Simulation summary

ScBi2SbS6 (space group P1), under uniaxial strain of +1.2% in the [001] direction by DFT-r2SCAN -> longest distance from S to its first shell of neighbours 3.307 Å, mean transverse strain -0.334 %